Computed values

Crystal, Space group, System, Functional, Adsorption energy of F by r2SCAN [eV]
PdMo2, C2/m, (0 0 1) slab, r2SCAN meta-GGA, -0.05
ZrCaP2, R-3m, "(10-14) slab, slab: large", r2SCAN meta-GGA, -0.84
AgCu6O8, Fm-3m, "(111) surface, slab: large", r2SCAN meta-GGA, 0.16
FeTiN2, I41/amd, "(001) surface, slab: large", r2SCAN meta-GGA, -1.45